MgY3C (Pm-3m) | N12 | D(E) averaged from about 0.4 eV below to about 0.4 eV above E_F 1.020 states/eV per atom
ZrHfSi2 (Pmn21, No. 31) | rev-vdW-DF2 | D(E) averaged from about 0.4 eV below to about 0.4 eV above E_F 0.301 states/eV per atom
CaNiPdGeSi (P4/nmm, No. 129), 1 + 1 superlattice | HSE06 hybrid DFT | D(E) averaged from about 0.4 eV below to about 0.4 eV above E_F 0.396 states/eV per atom
NbSeS (P3m1, No. 156), 4 + 4 superlattice | r2SCAN+D3(BJ) | D(E) averaged from about 0.4 eV below to about 0.4 eV above E_F 0.525 states/eV per atom
HfInN2 (P4/mmm, No. 123), 1 + 1 superlattice | AM05 | D(E) averaged from about 0.4 eV below to about 0.4 eV above E_F 0.275 states/eV per atom
InSn (P-3m1, No. 164), 4 + 4 superlattice | DFT-LDA | D(E) averaged from about 0.4 eV below to about 0.4 eV above E_F 0.502 states/eV per atom
ZrTiIr (Imma, No. 74) | r2SCAN meta-GGA | D(E) averaged from about 0.4 eV below to about 0.4 eV above E_F 0.705 states/eV per atom
Nb2Ir2SiGe (P-6m2, No. 187) | r2SCAN meta-GGA | D(E) averaged from about 0.4 eV below to about 0.4 eV above E_F 0.308 states/eV per atom
CrMnAs2 (Pmn21) | DFT-LDA | D(E) averaged from about 0.4 eV below to about 0.4 eV above E_F 0.665 states/eV per atom | electron spin polarization in an energy window around E_F -15.22 % | maximum local spin moment 2.374 μB
Cr3Sn (P63/mmc, No. 194) | AM05 | D(E) averaged from about 0.4 eV below to about 0.4 eV above E_F 1.197 states/eV per atom
TaMo2 (Fd-3m, No. 227) | r2SCAN meta-GGA | D(E) averaged from about 0.4 eV below to about 0.4 eV above E_F 0.899 states/eV per atom
Cu6TiIn (P21/m, No. 11), 2 + 2 superlattice | HISS | D(E) averaged from about 0.4 eV below to about 0.4 eV above E_F 0.298 states/eV per atom
rock-salt InN | DFT (PBEsol) | D(E) averaged from about 0.4 eV below to about 0.4 eV above E_F 0.100 states/eV per atom
La2AgPb (Fm-3m, No. 225) | AM05 (remark: doubtful: the average over energy may be far from the value at the Fermi level itself, and can even change the other way) | D(E) averaged from about 0.4 eV below to about 0.4 eV above E_F 0.854 states/eV per atom
Ta4Mn3Fe (Pmmm) | SCAN+rVV10 | D(E) averaged from about 0.4 eV below to about 0.4 eV above E_F 0.431 states/eV per atom | electron spin polarization in an energy window around E_F 41.78 % | maximum local spin moment 1.331 μB
Zn2GaMg (C2/m) | r2SCAN+D4 | D(E) averaged from about 0.4 eV below to about 0.4 eV above E_F 0.300 states/eV per atom
HfNbSe2Te2 (P3m1) | HSE06 hybrid DFT | D(E) averaged from about 0.4 eV below to about 0.4 eV above E_F 0.366 states/eV per atom
Ir4Co3Ni3 (P4/mmm, No. 123), 1 + 1 superlattice | rev-vdW-DF2+SOC | D(E) averaged from about 0.4 eV below to about 0.4 eV above E_F 1.423 states/eV per atom | maximum local spin moment 1.417 μB | maximum absolute local orbital moment 0.073 μB
Y6AsPTe4 (P2/m, No. 10), 1 + 1 superlattice | DFT-LDA | D(E) averaged from about 0.4 eV below to about 0.4 eV above E_F 0.498 states/eV per atom
Nb6GaPt (Pm-3, No. 200) | r2SCAN meta-GGA | D(E) averaged from about 0.4 eV below to about 0.4 eV above E_F 1.133 states/eV per atom
VSe2 (P-3m1, No. 164) | DFT-LDA (remark: not the ground state; doubtful) | D(E) averaged from about 0.4 eV below to about 0.4 eV above E_F 0.680 states/eV per atom
CaPd2GeSi (I4mm, No. 107) | DFT-LDA | D(E) averaged from about 0.4 eV below to about 0.4 eV above E_F 0.527 states/eV per atom
Ti3Ge (Pm-3n) | r2SCAN meta-GGA | D(E) averaged from about 0.4 eV below to about 0.4 eV above E_F 1.336 states/eV per atom
LaRu2AsSi (I4mm, No. 107) | r2SCAN meta-GGA | D(E) averaged from about 0.4 eV below to about 0.4 eV above E_F 0.405 states/eV per atom
ZrTiGaC (Pm, No. 6), 1 + 1 superlattice | r2SCAN meta-GGA | D(E) averaged from about 0.4 eV below to about 0.4 eV above E_F 0.403 states/eV per atom
delta-WC | mBEEF | D(E) averaged from about 0.4 eV below to about 0.4 eV above E_F 0.156 states/eV per atom
Ru2BiSb (Pmc21, No. 26), 1 + 1 superlattice | TM | D(E) averaged from about 0.4 eV below to about 0.4 eV above E_F 0.883 states/eV per atom
TiWMn (I4mm, No. 107) | DFT (PBEsol) | D(E) averaged from about 0.4 eV below to about 0.4 eV above E_F 0.489 states/eV per atom
Nb6TlIn (Pm-3, No. 200), 1 + 1 superlattice | HSE06 hybrid DFT | D(E) averaged from about 0.4 eV below to about 0.4 eV above E_F 0.983 states/eV per atom
HfTiAs (Cmm2, No. 35), 2 + 2 superlattice | MS1 | D(E) averaged from about 0.4 eV below to about 0.4 eV above E_F 0.639 states/eV per atom
La2Lu2Si2O (I4/mmm, No. 139) | r2SCAN meta-GGA | D(E) averaged from about 0.4 eV below to about 0.4 eV above E_F 0.698 states/eV per atom
Hf2Zr2C3S (Cmmm), 1 + 1 superlattice | DFT (PBEsol) | D(E) averaged from about 0.4 eV below to about 0.4 eV above E_F 0.267 states/eV per atom